DFT results

When SiGeP2O (space group P21) (+1.5% biaxial strain in the (010) plane, other dimensions held) is calculated with DFT (r2SCAN), the computed minimum direct band gap is 1.860 eV.
When CrFeCN (space group No. 156) ((0001) biaxial strain, ε = -2.4%) is calculated with DFT (PBEsol), the electronic density of states near the Fermi level (within about 0.2 eV) is 0.609 states/eV per atom, the mean Fermi velocity ⟨vF⟩ is 2.581 10⁵ m/s, the degree of spin polarisation around EF is -22.63 % and the highest spin moment of any atom is 0.918 μ_B.
We ran DFT-LDA on PbGeCO (space group No. 156) and found that its E_f is -0.14 eV per atom.
We ran MACE-MPA-0+D3(BJ) (machine-learned potential) on ScAlO3 (space group No. 161) ([1-100] axis strained uniaxially by -1%) and found that its energy relative to the unstrained structure is 0.935 meV atom⁻¹ and its uniaxial stress (tension positive) is -3.010 GPa.
When Li4Cr3NiO8 (space group No. 166) is calculated with PET-OMat-S (machine-learned potential) (remark: not the ground state; without LO-TO splitting), the highest optical phonon frequency at Γ is 563 1/cm.
We ran DFT (PBE) on InGa3N4 (space group Pm) (+2% uniaxial strain along [010]) and found that its V/N is 12.9 A^3/atom.
When WMo3S6Se2 (space group No. 8) ((100) biaxial strain, ε = +1.5%) is calculated with PBE+D3(BJ), the hole conductivity effective mass (directional harmonic mean) is 0.702 m_0, the energy relative to the unstrained structure is 6.246 meV atom⁻¹ and the mean biaxial stress (tension positive) is 3.817 GPa.
When WHfS2Te2 (space group No. 187) is calculated with PBE+D3(BJ), the electronic density of states near the Fermi level (within about 0.2 eV) is 0.476 states/eV per atom.
We ran DFT (PBE) on Na2Se (space group P63/mmc) and found that its density ρ is 2.947 g/cc, its mean nearest-neighbour distance is 2.974 Å, its a is 4.875 Å, its unit-cell edge length c is 6.844 Å and its average distance from the Se site to its 3 nearest neighbors is 2.814 Å. As measured, Na2Se (Fm-3m) has a density of 2.625 g/cm³ (283 K).
We ran rev-vdW-DF2 on Ge2BiSbTe5 (space group R3m) and found that its V/N is 31.3 A^3/atom.
When InAlO3 (space group No. 161) ((0001) biaxial strain, ε = +3%) is calculated with SevenNet-l3i5 (machine-learned potential), the energy relative to the unstrained structure is 24.29 meV atom⁻¹ and the mean biaxial stress (tension positive) is 11.77 GPa.
We ran SCAN on 4H-SiC (space group No. 186) (remark: doubtful: it includes the strain energy of another functional's geometry) and found that its E_f is -0.34 eV per atom. When it is measured, the formation enthalpy is -66.6 kJ/mol (4H).
We ran DFT (PBE) on YScInN3 (space group No. 156) (applied [11-20]–[1-100] shear of +3%) and found that its hole conductivity effective mass (directional harmonic mean) is 0.456 m_0, its energy relative to the unstrained structure is 4.103 meV atom⁻¹ and its τ is 3.381 GPa.
We ran DFT (PBE) on IrCo (space group R-3m) (-1.5% biaxial strain in the (0001) plane) (remark: not the ground state) and found that its electronic density of states near the Fermi level (within about 0.2 eV) is 1.420 states/eV per atom, its mean Fermi velocity ⟨vF⟩ is 3.811 10⁵ m/s, its degree of spin polarisation around EF is -9.42 %, its highest spin moment of any atom is 1.520 μ_B, its energy relative to the unstrained structure is 12.30 meV atom⁻¹ and its mean biaxial stress (tension positive) is -10.42 GPa.
We ran DFT (PBE) on zinc-blende AlSb ((111) biaxial strain, ε = -1.2%) and found that its hole conductivity effective mass (directional harmonic mean) is 0.174 m_0, its energy relative to the unstrained structure is 3.257 meV atom⁻¹ and its mean biaxial stress (tension positive) is -1.394 GPa. When unstrained AlSb (F-43m) is measured, the hole mass is 0.4 m_e (mean value).
We ran DFT (PBEsol) on ZrCrN2 (space group No. 174) (remark: doubtful) and found that its E_f is -0.93 eV per atom.
We ran PET-OMAD-S+D3(BJ) (machine-learned potential) on protoenstatite (MgSiO3) (ε_biax = +2.4% in the (001) plane, all other strains zero) and found that its energy relative to the unstrained structure is 10.07 meV atom⁻¹ and its mean biaxial stress (tension positive) is 5.912 GPa.
We ran DFT-LDA on MnNiCl2I2 (space group No. 8) ([001] axis strained uniaxially by +2.4%) and found that its total magnetic moment per atom is 1.13 μB per atom.
When ordered InCl0.5I0.5 (space group No. 38) ((001) biaxial strain, ε = +1.2%) is calculated with rVV10, the a is 4.798 Å, the cell parameter along the b axis is 4.746 Å, the unit-cell edge length c is 12.33 Å, the density ρ is 4.637 g/cc, the mean nearest-neighbour distance is 3.041 Å and the shortest In–neighbor distance in the first coordination shell is 2.861 Å.
When a two-dimensional (2D) nanosheet of ordered MoS0.5Se1.5 (uniaxial strain εxx = -1.5%, x ∥ shortest lattice vector) is calculated with DFT (PBEsol), the a is 3.186 Å, the cell parameter along the b axis is 5.615 Å, the mean nearest-neighbour distance is 2.448 Å, the out-of-plane distance between the outermost atoms is 3.392 Å, the shortest S–neighbor distance in the first coordination shell is 2.387 Å and the longest S–neighbour distance in the first coordination sphere is 2.392 Å.
We ran DFT (PBE) on ordered Sn0.25Si0.75O2 (space group No. 71) and found that its average electron effective mass is 0.33 m_0.
When Cd3CTe (space group No. 47) (pressure: 1 GPa) is calculated with revTPSS, the electronic density of states near the Fermi level (within about 0.2 eV) is 0.229 states/eV per atom.
When SnSi4C5 (space group P3m1) (+1.5% uniaxial strain along [11-20]) is calculated with DFT (PBEsol), the static dielectric constant is 11.3.
When AgAuO (space group P4/mmm) is calculated with DFT (PBE), the density ρ is 10.76 g/cc, the mean nearest-neighbour distance is 2.267 Å, the a is 3.339 Å, the unit-cell edge length c is 4.440 Å and the average distance from the Au site to its 4 nearest neighbors is 2.361 Å.